Calculations on the reaction H2O* → OH* + H* on Ru(0001) precovered with 1.3 dmbd per nm² (1.59 nm² cell, dmbd: 2,3-dimethylbutadiene) with RPBE//rev-vdW-DF2 (remark: the clean surface's cell may differ in width) yield a difference in gas-referenced transition-state energy between the covered and clean surfaces (covered − clean) of -0.11 eV. Calculations on a Ta atom (bonded to 5 F, and to 2 O of the surface) of intact adsorbed TaF5 on amorphous HfO2 bearing 6.7 OH groups per square nanometer (coverage 0.84 per nm²) with r2SCAN+rVV10 (remark: one small patch, and a learned potential made the glass) yield a minimum Ta–F bond length of 1.86 Å, a longest Ta–F bond length of 2.11 Å, a r(Ta_ads–O_surf) of 2.10 Å and a vertical position with respect to the top non-H surface atom prior to adsorption of -0.4 Å. Calculations on Sr-Sn codoped zincblende GaN with 16.7% and 16.7% of the cations replaced, respectively (stress-free, one quasi-random Ga32Sr8Sn8N48 cell) with r2SCAN+rVV10 (remark: not checked against measurements) yield an energy above the wurtzite phase of 30.4 meV per formula unit. With HSE06-D3(BJ)//r2SCAN+rVV10, we obtain for the etch step (*O)SiF3 + HF(g) → *OH + SiF4(g) (HF breaking the last Si-O back bond; once the site has reacted with 2 HF) on α-quartz SiO2(10-10) with 7.6 vicinal silanols per nm² (1.31 nm² cell) (remark: r2SCAN+rVV10 missed its lab check on barriers) a reaction barrier measured from the adsorbed initial state of 1.34 eV, a saddle-point energy relative to the separated-reactant asymptote of 0.78 eV and an activation energy of the reverse reaction starting from the adsorbed products of 1.25 eV. With HSE06, we obtain for a Si substitutional neighboring a Be substitutional (SiC–BeC) in carbon (Fd-3m) (charge -1, spin 1/2, about C3v symmetry, nucleus: C with 3 C at 1.51 to 1.53 Å and 1 Be at 1.61 Å, 2.51 Å from the atom with the most spin, mean of 3 alike) a smallest-magnitude principal value of the ¹³C hyperfine tensor of 11.2 MHz, a middle principal component of the carbon-13 HFC tensor (ordered by magnitude) of 11.7 MHz, a principal ¹³C hyperfine coupling constant of largest magnitude of 34.4 MHz and a core contribution to A_iso(¹³C) of -7.77 MHz. Calculations on Cu/Cu(111), single adatom at a B-type step with alternating Cu and Bi edge atoms with PBEsol (remark: the same calculation in r2SCAN+rVV10 missed its lab check on barriers; the adatom is metastable, as it's lower once it enters or rearranges the surface; it may sink or react before it hops; the added element's arrangement is assumed) yield a step-descent barrier by hopping, from the upper step edge of 0.914 eV and an ES barrier for descent by hopping, E_saddle(step) − E_saddle(terrace) of 0.849 eV. Calculations on K diffusing by the vacancy mechanism in Ni2Al3 (P-3m1) (on Al's site, paired with a vacancy of Al) with PBEsol on r2SCAN geometries (remark: the same calculation in r2SCAN missed its lab check; an upper bound) yield a diffusion activation energy at constant vacancy concentration of -0.05 eV. With HSE06 + one-dimensional multiphonon theory, we obtain for a substitutional Zr impurity at the Al site (ZrAl) in corundum (aluminum oxide) (net spin 0 μB at charge +1 and 1 μB at charge 0) (remark: the carrier changes its orbital on the way; from an extrapolated curve; other routes probably dominate; depends on where the coupling is taken; such values missed their lab check badly, and real capture can be far faster) a direct multiphonon electron capture cross-section at 300 K, charge state +1 of 2.8e-15 cm², a direct multiphonon electron capture cross-section at 150 K, charge state +1 of 4.8e-15 cm², a direct multiphonon electron capture cross-section at 450 K, charge state +1 of 2.4e-15 cm², a direct multiphonon rate coefficient for electron capture at T = 300 K into the defect with initial charge q = +1 of 5.2e-08 cm³/s and an apparent activation energy for thermally activated electron capture, from σ_n(T) near 300 K, capture at charge +1 of -0.01 eV. Calculations on the N vacancy neighboring a substitutional Zr impurity at the Al site (VN–ZrAl) in aluminum nitride (charge -1, spin 1/2, about Cs symmetry, nucleus: N with 4 Al at 1.85 to 1.94 Å, 3.71 Å from the atom with the most spin, mean of 2 alike) with HSE06 yield a ¹⁴N Fermi contact hyperfine constant of 2.18 MHz, a ¹⁴N anisotropic hyperfine constant b (A∥ = a + 2b) of 0.56 MHz, a quadrupolar coupling constant C_Q for nitrogen-14 of -0.15 MHz, an EFG asymmetry parameter η of 0.79, a net spin within the atom's Voronoi cell of 0.008 electrons and a N_s↑ − N_s↓ in the atom's PAW sphere of 0.001 electrons. Calculations on O out-diffusion at the Ir(100) surface (1.7 O atoms/nm², from its most stable site 2.15 to 4.3 Å deep to that up to 2.15 Å deep) with RPBE on rescaled rev-vdW-DF2 geometries (remark: not checked against measurements; the real surface reconstructs, unlike this one; the saddle leads to a state with a displaced host atom; not the effective barrier, as the route passes a lower minimum that would trap the atom) yield a saddle-point energy relative to the initial site, ZPE not included of 0.70 eV. Calculations on rutile GeO2 (P42/mnm) containing 7.5×10²⁰ cm⁻³ substitutional W on Ge sites (2.08% site fraction) (periodic array of neutral dopants, at the undoped r2SCAN lattice, site symmetry mmm, no spin-orbit coupling) with LAK on r2SCAN geometries (remark: not checked against measurements; another form is close in energy, and other methods may prefer it) yield a doped-to-undoped conduction band velocity ratio at the filling level for one electron per dopant, corrected for supercell band folding of 0.99, a conduction-band unfolding weight at the nominal Fermi energy for one electron per impurity of 97 %, a projection of the conduction band onto W atoms at the Fermi energy for one electron per dopant atom of 0.3 % and a projection of the pristine host conduction band onto the atom the dopant replaces, at the Fermi energy assuming one electron per dopant of 1.2 %. With r2SCAN on HSE06 geometries, we obtain for F on O's site next to F on O's site in HfZrO4 (Pc) (polar orthorhombic phase, Hf and Zr in alternate (001) planes, charge -1, spin 1/2, on the O site with 1 Hf and 2 Zr at a mean 2.11 Å and the O site with 1 Hf and 2 Zr at a mean 2.11 Å, about C1 symmetry, nucleus: Zr with 5 O at 2.17 to 2.80 Å and 2 F at 2.20 to 2.32 Å, with the most spin) (remark: hardly checked against measurements for such a metal; this charge is never the stable one; the orbital term is left out, and may be large; the isotropic part lacks core polarization; in a test radical the isotropic part was over 25% off the all-electron value) an axial hyperfine parameter b of ⁹¹Zr (defined by A∥ = a + 2b) of -11.5 MHz. Calculations on gaseous Cr(C5H5)(CO)3H (from the crystal with space group P21/c, 4 formula units per primitive cell) with rev-vdW-DF2 yield a dipole moment μ of 4.42 D, a lowest harmonic vibrational frequency of 33 cm-1 and a mean bond length ⟨d(Cr–C)⟩ of 2.057 Å. Calculations on gaseous Zn(NHtBu) (name: (tert-butylamido)zinc) with ωB97M-V//ωB97X-D3(BJ) yield a Zn 4s character of the orbital vacated on vertical ionization of 51 % and a N 2p character of the orbital vacated on vertical ionization of 29 %. With r2SCAN, we obtain for an ordinary Hf–O bond near the interface between the HfO2 film and the Si(001) surface (1.7 Å into the amorphous HfO2 from interface 1, the upper (001) face of Si against HfO2, total charge 0, reaction: among the atoms of Hf-O + H2O, a step that breaks Si-O, Hf-O and O-H and forms Si-O, Si-O and O-H) (remark: one path at one site in one model; a more direct path may be much lower; more than one step, with one saddle converged; only H's modes are counted, with one too many at the saddle; not checked against measurements) a zero-point energy correction to the forward activation energy, with hydrogen of -0.030 eV, a zero-point energy contribution to the forward reaction barrier for deuterium of -0.021 eV, a zero-point contribution to the barrier of the back reaction with hydrogen of -0.009 eV, a zero-point energy correction to the reverse barrier for deuterium of -0.006 eV, a ZPE(final state) − ZPE(initial state), H isotope of -0.021 eV and a zero-point energy correction to the reaction energy, with deuterium of -0.015 eV. Calculations on InP (space group F-43m) doped with 6.1×10²⁰ cm⁻³ B occupying 3.12% of the In sublattice (periodic array of neutral dopants, at the undoped r2SCAN+rVV10 lattice, no spin-orbit coupling) with r2SCAN (remark: not checked against measurements) yield a change in VBM energy due to doping, with the host atom cores as reference of -0.002 eV, a spectral weight retained by the valence band edge of 95 %, a B contribution to the valence band maximum of 0.3 %, a ΔE_CBM (doped minus undoped, host cores aligned) of -0.162 eV, a band-unfolding weight of the CBM state of 87 % and a B character of the CBM of 2.7 %. With LC-ωPBE-D3(BJ)/SMD//B3LYP-D4 with no outer waters, we obtain for the aqueous conversion of [La(H2PO4)2(H2O)7]⁺ (tricapped trigonal prismatic, singlet, ligand bound by 2 phosphoryl O, protonated at phosphoryl O ×4) to [La(H2PO4)2(H2O)6]⁺ (square antiprismatic, singlet, ligand bound by 2 phosphoryl O, protonated at phosphoryl O ×4) (balanced by liquid water; ligand, in any protonation state: phosphate) (remark: not checked against measurements) a standard free energy change ΔG° at 25 °C of -13.9 kJ mol⁻¹. With r2SCAN, we obtain for an O atom (bonded to 2 Ga and 1 Zn; 2.49 Å from the defect) at an O vacancy (charge +2; the missing O was bonded to 3 Ga and 1 Zn; nearest metals Zn at 2.3 Å, Ga at 2.4 Å, Ga at 2.5 Å, Ga at 2.6 Å and Ga at 3.2 Å) in a-Ga-Zn-O (cation ratio Ga:Zn = 5:1) (remark: such values missed their lab check; a learned potential made the glass; includes a lasting rearrangement of the glass) a NQCC C_Q for ¹⁷O of 5.07 MHz and an EFG asymmetry parameter η of 0.55. Calculations on W diffusing by the vacancy mechanism in trimolybdenum silicide (Pm-3n) (on Mo's site, paired with a vacancy of Mo) with PBEsol on r2SCAN geometries (remark: not checked against measurements) yield a solute–vacancy binding energy (positive = attractive) of 0.04 eV. With DD-RSH-CAM, we obtain for Re on B's site in BN (F-43m) (remark: this charge state isn't settled) a d_NN(Re–N) at q = -1 of 1.83 Å and a magnitude of the Re displacement from its lattice site for defect charge -1 of 0.18 Å. With r2SCAN ΔSCF on HSE06 geometries, we obtain for an Al atom (bonded to 1 F at 1.78 Å and 4 O at 1.79 to 2.04 Å; bonded to the added F; 2.8 Å into the amorphous Al2O3 from the interface) at a regular As-As bond with added F (charge -1; 0.2 Å into the In0.5Ga0.5As from the interface) in a stack of Al2O3 on arsenic-terminated (001) In0.5Ga0.5As (remark: atoms' shifts narrowly missed their lab check; one small model of the interface; the alloy is an ordered stand-in; the passivant doesn't stay bonded at the defect; the frozen core made Al's shifts 12% off in test molecules) a ΔE_B(Al 2p) referenced to the average line position inside the a-Al2O3 layer without the defect of -0.07 eV. Calculations on N on O's site next to N on O's site in bixbyite In2O3 (Ia-3) (charge +3, C2 symmetry, local vibrational mode: the only one, mainly a stretch of N-N) with r2SCAN (remark: its lab check passed, but had no case like this) yield a harm. freq. of 1827 cm-1 and a harmonic wavenumber ν̃ with both of the defect's nitrogen-14 atoms replaced by nitrogen-15 of 1765 cm-1. With PBE0-D3(BJ)//ωB97X-D3(BJ), we obtain for the product complex of the gas-phase abstraction Ru(C6H6)(chd) + O → Ru(cyclo[CH2CHCHCHCHCH])(C6H6) + OH (triplet; chd: 1,3-cyclohexadiene) (remark: not checked against measurements) an enthalpy relative to the separated reactants at 298 K of -252.9 kJ mol⁻¹. With PBEsol, we obtain for amorphous Ti36Al24N40 (melt-quenched) (remark: a learned potential made the glass) a density of 4.01 g/cm³. Calculations on perovskite BaTiO3 with 1 Y for Ti and 1 interstitial H in 8 formula units (lowest arrangement found, stress-free, space group P1, pseudocubic axes a ≤ b ≤ c) with PBEsol (remark: not checked against measurements) yield an a-axis length of 4.006 Å, a lattice constant b of 4.054 Å, a unit-cell edge length c of 4.122 Å, a V per formula unit of 66.94 Å3, a mean interoctahedral B–X–B bond angle of 170.6 deg and a max(abs(α − 90°), abs(β − 90°), abs(γ − 90°)) of 0.3 deg. Calculations on a vacant oxygen site near the boundary between (11-20)-oriented ZnO and its amorphous Al2O3 overlayer (3.8 Å into the ZnO from interface 1, total charge +2, reaction: H in the O vacancy + H on a nearby anion → the vacancy + H2) with r2SCAN (remark: one path at one site in one model; not checked against measurements) yield an E_a (forward) of 2.09 eV, an energy of the transition state relative to the final state of 0.54 eV and a reaction energy of 1.55 eV. With HSE06 on r2SCAN+rVV10 geometries, we obtain for barium-doped ZrO2 in the polar Pca2_1 phase, Ba on 6.25% of cation sites with compensating V_O on 3.12% of O sites ((001) film at 0% biaxial strain, one quasi-random Zr30Ba2O62 cell, uniform polarization reversal with oxygen crossing the cation planes, through Pbcm) (remark: not checked against measurements) an energy barrier to polarisation reversal, ΔE_b of 138.9 meV per formula unit. With optB88-vdW//rev-vdW-DF2, we obtain for O3 adsorbed on Rh(211) precovered with 1.7 hfac per nm² (1.78 nm² cell, hfac: hexafluoroacetylacetonate) (remark: the same calculation in rev-vdW-DF2 missed its lab check on clean surfaces; it may split as it lands; the layer has a lower arrangement that the search missed; the search may have missed a lower arrangement of the layer) an adsorption energy (negative values indicate binding) of -3.11 eV. With LDA, we obtain for antipolar o-HfO2 (Pbca) with Sn substituted at 6.25% of the cation sites (clamped to the polar phase's (001) plane at 0% biaxial strain, in its own lowest orientation, one quasi-random Hf30Sn2O64 cell) (remark: not checked against measurements) a shortest cell edge in the pseudocubic setting of 4.955 Å, an intermediate-length cell edge in the pseudocubic setting of 4.977 Å and a max(a_pc, b_pc, c_pc) of 5.186 Å. Calculations on Cu(hfac)(cod) adsorbed on Al-terminated θ-CuAl2(001) precovered with 21.9 Cu per nm² (1.83 nm² cell, cod: 1,5-cyclooctadiene, hfac: hexafluoroacetylacetonate) with rev-vdW-DF2 (remark: the surface itself rearranges; the layer rearranges into a lower form than its reference; an adsorbed state may be short-lived; it may split as it lands; the layer is metastable) yield a shortest bond between an Cu atom of the adsorbate and an Cu atom of the surface of 2.52 Å, a shortest O–Cu bond length between adsorbate and surface of 2.08 Å, a shortest C–Cu bond length between adsorbate and surface of 2.23 Å, a largest C-C bond length inside the adsorbate of 1.55 Å, a d_max(Cu-C) within the adsorbate of 2.25 Å and a d_max(O-C) within the adsorbate of 1.27 Å. Calculations on rock salt Zn0.67Mg0.33O with Se on 4.17% of the anion sites (stress-free, one quasi-random Zn32Mg16O46Se2 cell) with HSE06 on r2SCAN+rVV10 geometries (remark: this method missed its lab check) yield a calculated E_gap (counting any defect levels) of 3.02 eV. With r2SCAN+rVV10, we obtain for the reaction Co(CO)3(NO) → Co(CO)2(NO)* + CO (neutral ligand's displacement) on β-Si3N4(0001) with 6.0 NH2 and 6.0 NH per nm² (1.50 nm² cell) a ΔZPE‡ (transition state minus adsorbed state) of -0.04 eV, a zero-point energy correction to the transition-state energy relative to the separated reactants of -0.03 eV, a zero-point energy correction to the adsorption energy before reaction of 0.01 eV and a ΔZPE of reaction (separated reactants → separated products) of -0.03 eV.